Computed values

compound, system, theory, remark, result
amorphous HfO2 with 6.7×10¹⁴ OH/cm², "reaction Hf(NMe2)4 → HfC8H24N4(H)* (in which the surface's O-H bond parts, with what it took from the surface in brackets; Hf(NMe2)4 = tetrakis(dimethylamido)hafnium) at a full inhibitor layer of 1-hexyne (bound by BuCCH + OH* → C6H9* + H2O; 5.0 per nm²), in-plane cell area 1.19 nm², pressure of the gas 10 Pa", transition-state theory on r2SCAN+rVV10, "not checked against measurements; a higher saddle may lie on the way; an unconfirmed saddle; one patch of a glass that a learned potential made; the inhibitors move aside, over an unknown barrier; with estimated vibrations", "Arrhenius activation energy of the reaction from the adsorbed state (250 °C) 2.70 eV; log10 of the prefactor of the reaction from the adsorbed state in s⁻¹ (250 °C) 9.9; log10 of the rate constant of the reaction from the adsorbed state in s⁻¹ (250 °C) -16.1; log10 of the forward rate per site in s⁻¹, ignoring the reverse reaction (250 °C) -27.6"
amorphous SiO2 with 4.1×10¹⁴ OH/cm², "MoCl5 adsorbed on a full inhibitor layer of benzoic acid (bound by PhCOOH + OH* → C7H5O2* + H2O; 3.4 per nm²), less one molecule per cell,, 1.45 nm² supercell", transition-state theory on r2SCAN+rVV10, not checked against measurements; one patch of a glass that a learned potential made; the slab has a lower form; with estimated vibrations, Arrhenius activation energy of molecular desorption (400 °C) 1.29 eV; log10 of the prefactor of molecular desorption in s⁻¹ (400 °C) 18.4; log10 of the rate constant of molecular desorption in s⁻¹ (250 °C) 6.0; log10 of the rate constant of molecular desorption in s⁻¹ (400 °C) 8.8; log10 of the rate constant of molecular desorption in s⁻¹ (550 °C) 10.5
pristine TiN(100), "(ethylcyclopentadienyl)(pyrrolyl)ruthenium adsorbed on a full inhibitor layer of aniline (bound by aniline → C6H6N* + ½ H2; 4.5 per nm²), less one molecule per cell,, in-plane cell area 1.78 nm², pressure of the gas 10 Pa", transition-state theory on optB88-vdW//r2SCAN+rVV10, not checked against measurements; with estimated vibrations, "log10 of the equilibrium fractional coverage by the intact molecule, ignoring reactions (250 °C) -7.5"
"Mo (110), bare", "dicarbonyl(cyclopentadienyl)cobalt adsorbed, 1.12 nm² supercell", transition-state theory on rev-vdW-DF2//r2SCAN+rVV10, this method missed its lab check on desorption; a structure isn't fully relaxed; the adsorbed molecule has a nearly broken bond, Arrhenius activation energy of molecular desorption (250 °C) 4.52 eV; log10 of the rate constant of molecular desorption in s⁻¹ (150 °C) -33.9; log10 of the rate constant of molecular desorption in s⁻¹ (250 °C) -23.6; log10 of the rate constant of molecular desorption in s⁻¹ (350 °C) -16.6; log10 of the rate constant of molecular desorption in s⁻¹ (450 °C) -11.6
"W (110), bare", "reaction [C8H18O3P]H* + HfCp(NMe2)3 → [C8H18O3P]Hf(C5H5)(NMe2)2* + HNMe2 (HfCp(NMe2)3 = (cyclopentadienyl)tris(dimethylamido)hafnium) at a full inhibitor layer of octylphosphonic acid (bound by OctPO3H2 → PC8H18O3* + ½ H2; 5.4 per nm²), in-plane cell area 1.48 nm², pressure of the gas 10 Pa", transition-state theory on r2SCAN+rVV10, "not checked against measurements; from a constrained structure, not a true saddle; with estimated vibrations", log10 of the rate constant of the reaction from the adsorbed state in s⁻¹ (250 °C) -82.5
"Ru (0001), bare", "reaction SiC4H10* + SiC4H9* + H* → Si2C4H11* + C4H9* at a full inhibitor layer of butylsilane (bound by SiH3(nBu) → SiC4H10* + H2; 6.3 per nm²), 1.57 nm² supercell", transition-state theory on rev-vdW-DF2//r2SCAN+rVV10, r2SCAN+rVV10 missed its lab check on layers' densities and losses; with estimated vibrations, "Arrhenius activation energy of the forward reaction (250 °C) 2.29 eV; log10 of the rate constant of the forward reaction in s⁻¹ (250 °C) -8.7; log10 of the forward rate per site in s⁻¹, ignoring the reverse reaction (250 °C) -8.7"
bare Cu(111), "tris(dimethylamino)silane adsorbed on a full inhibitor layer of butanethiol (bound by BuSH → C4H9S* + ½ H2; 6.1 per nm²), less one molecule per cell,, 1.48 nm² cell, gas at 10 Pa", transition-state theory on optB88-vdW//r2SCAN+rVV10, not checked against measurements; with estimated vibrations, "log10 of the equilibrium fractional coverage by the intact molecule, ignoring reactions (250 °C) -8.2"
amorphous WO3 with 4.1 OH per nm² (a model of tungsten's native oxide), "reaction Ru(chd)(CO)3 → Ru(chd)(CO)2* + CO (Ru(chd)(CO)3 = tricarbonyl(1,3-cyclohexadiene)ruthenium), 1.46 nm² cell", r2SCAN+rVV10, not checked against measurements; one patch of a glass that a learned potential made, reaction energy (from the separated reactants to the adsorbed products) 0.49 eV; reaction energy (from the separated reactants to the separated products) 0.75 eV; desorption energy of the gaseous product 0.26 eV
hydrogen-terminated silicon (110) surface with one H atom on each topmost Si, "HfCl4 adsorbed, 1.25 nm² supercell", HSE06-D3(BJ)//r2SCAN+rVV10, not checked against measurements, molecular adsorption energy (negative if bound) -0.53 eV
hexagonal-phase La2O3(0001) hydroxylated to 10.0 OH groups/nm², "reaction Ru(dmbd)(CO)3 → RuC9H10O3* (in which the surface's O-H bond parts; Ru(dmbd)(CO)3 = tricarbonyl(2,3-dimethylbutadiene)ruthenium), 1.20 nm² supercell", HSE06-D3(BJ)//r2SCAN+rVV10, "not checked against measurements; the slab has a lower form; the surface has many forms, and lower ones may exist", reaction energy (from the separated reactants to the adsorbed products) -1.44 eV
"distorted cubic TaN(100), bare", "reaction MoO2Cl2 → MoO2Cl* + Cl* at a full inhibitor layer of pyridine (bound by pyridine → C5H4N* + ½ H2; 5.2 per nm²), less one molecule per cell,, in-plane cell area 1.54 nm², pressure of the gas 10 Pa", transition-state theory on optB88-vdW//r2SCAN+rVV10, "not checked against measurements; a lower path may exist; from a constrained structure, not a true saddle; its electronic state is in doubt; the ideal slab's distortion is peculiar to this cell; the top may be a constrained point on the way into the layer; with estimated vibrations", "Arrhenius activation energy of the reaction from the adsorbed state (400 °C) 2.34 eV; log10 of the rate constant of the reaction from the adsorbed state in s⁻¹ (400 °C) -2.0; log10 of the reverse rate constant in s⁻¹ (400 °C) 1.0; log10 of the forward rate per site in s⁻¹, ignoring the reverse reaction (400 °C) -2.0"
amorphous Al2O3 with 7.2×10¹⁴ OH/cm², "reaction acetone → acetone* (bound by its C and its O, with one of the surface's OH pulled off it and onto the C in the product's settled form), 1.11 nm² supercell", r2SCAN+rVV10, this method missed its lab check on barriers; a lower path may exist; includes a surface proton's move; one patch of a glass that a learned potential made; the slab has a lower form, activation barrier (from the adsorbed state) 1.08 eV
"amorphous Ta2O5 with 4.7 OH per nm², carrying the product of Ru(PhEt)(Et-chd) → RuC8H12* + C8H10* (and then C8H10 leaves to the gas)", "reaction Ru(Et-chd)* + H2 → Ru(H2)* + Et-chd (with the co-reactant's H-H bond parted), 1.27 nm² supercell", r2SCAN+rVV10, not checked against measurements; a barrierless path may exist; a higher saddle may lie on the way; a lower path may exist; includes a rearrangement of the surface; one patch of a glass that a learned potential made; the precursor's own reaction is doubtful; the slab has a lower form, activation barrier (from the adsorbed state) 1.32 eV
amorphous Si3N4 with surface densities of 4.3 NH2 and 4.3 NH per nm², "bis(1-dimethylamino-2-propoxo)nickel adsorbed, 2.33 nm² supercell", ωB97M-V//r2SCAN+rVV10, "not checked against measurements; a lower, reacted state exists; one patch of a glass that a learned potential made; the slab has a lower form", molecular adsorption energy (negative if bound) -1.31 eV
hydroxylated m-ZrO2(-111) surface (4.5 bridging OH/nm²), "reaction O-H* + Ru(tmm)(CO)3 → O-Ru(CO)3(tmm·H)* (Ru(tmm)(CO)3 = tricarbonyl(trimethylenemethane)ruthenium) at a full inhibitor layer of ethanol (bound by EtOH + OH* → C2H5O* + H2O; 4.5 per nm²), less one molecule per cell,, 1.33 nm² supercell", r2SCAN+rVV10, not checked against measurements; other bonds change too, reaction energy (from the separated reactants to the adsorbed products) -1.04 eV